First-principles data

GGA-PBEsol gives Cu5Au2 (100) (No. 12) (8.7-Å-thick slab) a γ_surf of 1.47 J/m2.
GGA-PBEsol predicts that ordered Mg0.5Zn0.5O (11-20) (No. 156) (4.9-Å-thick slab) has a γ_surf of 1.26 J/m2.
GGA-PBE gives TiTaO4 (010) (No. 65) (3.4-Å-thick slab) a γ_surf of 0.78 J/m2.
GGA-PBE gives the (10-11) surface of In (R-3m) (5.8 Å film) a γ_surf of 0.31 J/m2. Measurements on In (I4/mmm) find a mean surface energy of 0.674 J/m² (high temperature, near melting point).
GGA-PBEsol predicts that Ti2CN (110) (No. 123) (4.2-Å-thick slab) has a γ_surf of 1.80 J/m2.
AM05 predicts that the (11-20) surface of LiCrSSe (R3m) (5.4 Å film) (remark: doubtful: it includes the strain energy of another functional's geometry) has a γ_surf of 0.83 J/m2.
GGA-PBEsol predicts that chalcopyrite MgSiN2 (110) (6.5-Å-thick slab) has a γ_surf of 2.21 J/m2.
r2SCAN+rVV10 gives the (100) surface of Zr2Au (I4/mmm) (6.6 Å film) (remark: doubtful: it includes the strain energy of another functional's geometry) a γ_surf of 2.03 J/m2.
PET-OMat-S (machine-learned potential) predicts that Al2NiTa (100) (No. 119) (3.8-Å-thick slab) has a γ_surf of 1.66 J/m2.
r²SCAN predicts that β-Y2Si2O7 (110) (16.3-Å-thick slab) has a γ_surf of 1.13 J/m2.
GGA-PBEsol gives the (001) surface of B19 TiPt (Pmma) (19.3 Å film) a γ_surf of 1.98 J/m2.
WC predicts that Ga3PAsSb (100) (No. 44) (8.2-Å-thick slab) (remark: doubtful: it includes the strain energy of another functional's geometry) has a γ_surf of 0.63 J/m2.
r²SCAN predicts that Al2Ni2CoTi (010) (No. 38) (8.1-Å-thick slab) has a γ_surf of 1.97 J/m2.
PET-MAD-S 1.6 (machine-learned potential) gives BaSi2 (11-20) (No. 191) (8.2-Å-thick slab) a γ_surf of 0.40 J/m2.
GGA-PBEsol predicts that wurtzite ZnSe (11-20) (No. 186) (4.0-Å-thick slab) has a γ_surf of 0.32 J/m2. Experiment gives ZnSe (F-43m) a surface energy of 0.6 J/m² ((110) face, fracture energy, fracture experiments).
GGA-PBE gives ordered Zr0.5Ti0.5N (100) (No. 12) (20.0-Å-thick slab) a γ_surf of 1.26 J/m2.
GGA-PBEsol predicts that Al2GaAsSb2 (010) (No. 44) (12.7-Å-thick slab) has a γ_surf of 0.65 J/m2.
GGA-PBE predicts that ilmenite-type NbNaO3 (10-11) (17.7-Å-thick slab) (remark: doubtful: it includes the strain energy of another functional's geometry) has a γ_surf of 0.67 J/m2.
vdW-DF gives the (100) surface of D022 VAl3 (I4/mmm) (7.5 Å film) (remark: doubtful: it includes the strain energy of another functional's geometry) a γ_surf of 1.81 J/m2.
vdW-DF-C09 gives ZnMg2O3 (001) (No. 12) (5.7-Å-thick slab) (remark: doubtful: it includes the strain energy of another functional's geometry) a γ_surf of 1.86 J/m2.
MACE-MPA-0 (machine-learned potential) gives AlRu2Nb (110) (No. 123) (8.8-Å-thick slab) a γ_surf of 2.12 J/m2.
GGA-PBE gives Al9Ir2 (001) (No. 14) (13.1-Å-thick slab) a γ_surf of 1.64 J/m2.
r²SCAN predicts that ferroelectric orthorhombic ZrO2 (100) (5.3-Å-thick slab) (remark: doubtful: it includes the strain energy of another functional's geometry) has a γ_surf of 1.33 J/m2. As measured, ZrO2 (monoclinic, P21/c) has a mean surface energy of 2.9 J/m² (surface enthalpy, hydrated surface, averaged over facets, calorimetry on nanoparticles).
PBE+D3 predicts that α-CdSO4 (100) (6.5-Å-thick slab) (remark: doubtful: it includes the strain energy of another functional's geometry) has a γ_surf of 0.52 J/m2.
PET-OMAD-S (machine-learned potential) gives SnAuLu (110) (No. 216) (7.1-Å-thick slab) a γ_surf of 1.24 J/m2.
PET-OMat-S (machine-learned potential) gives Cd3Se2Te (11-20) (No. 156) (8.8-Å-thick slab) a γ_surf of 0.21 J/m2.
GGA-PBE predicts that NiCoSi2 (010) (No. 26) (11.5-Å-thick slab) has a γ_surf of 2.99 J/m2.
PET-OMat-S (machine-learned potential) gives the (100) surface of NiZnGa4 (C2/m) (13.3 Å film) a γ_surf of 0.64 J/m2.
GGA-PBEsol gives the (010) surface of Ta2O5 (Cmmm) (19.5 Å film) a γ_surf of 0.74 J/m2.
r²SCAN predicts that MoWTa2Si8 (010) (No. 35) (8.0-Å-thick slab) has a γ_surf of 2.21 J/m2.
GGA-PBE gives Al3NiPt (11-20) (No. 156) (6.2-Å-thick slab) a γ_surf of 1.48 J/m2.
DFT-LDA gives Al2CuIr (110) (No. 123) (12.6-Å-thick slab) (remark: doubtful: it includes the strain energy of another functional's geometry) a γ_surf of 1.71 J/m2.